Calculated properties

1. Nb2V2W3 (C2/m): r2SCAN width of hyperbolic range 0.00 eV, mean interband ε2 from 800 to 2500 nm 46
2. Pr2Mo4O15 (praseodymium molybdenum oxide) (P-1, no. 2): r2SCAN elastic constant (C44) 16.9 GPa, elastic constant (C55) 13.7 GPa, elastic constant (C66) 22.6 GPa, elastic constant (C14) -2.4 GPa, elastic constant (C15) 11.4 GPa, elastic constant (C16) -7.8 GPa
3. Mg-Ti-Ir-Zn compound MgTiIr4Zn2 (P4/mmm, no. 123): r2SCAN states at the Fermi level 0.34 per eV per atom
4. YCo4Sb2 (P42/mnm): r2SCAN field gradient Vzz (Sb) 10.8 ×10²¹ V/m², field gradient's asymmetry (Sb) 0.74, quadrupole coupling size (Sb) 141 MHz, highest NQR line (Sb) 39.0 MHz